Calculated properties

At the r2SCAN meta-GGA level, RhFe₂Cr (Pmm2) shows a CIE L* of 82, a CIE a* of -1, a CIELAB b* (+ yellow, − blue) of 1 and a CIELAB chroma C* of 2.
At the r²SCAN+rVV10 level, ZnSr₂As₂ (Ibam) shows an incompressibility of 51 GPa.
According to r2SCAN meta-GGA, Heusler Cu2HfAl (Fm-3m) has a shear modulus G of 58.6 GPa, an E-modulus of 155 GPa, a Poisson's ratio (μ) of 0.33, a volumetric mass density of 9.45 g cm⁻³, a modulus of hydrostatic compression of 149 GPa and a universal elastic anisotropy index of 0.78.
At the r2SCAN meta-GGA level, Ca3RhPd2 (Cmmm) shows a ρλ product along the least favorable axis of 22.9 ×10⁻¹⁶ Ω m².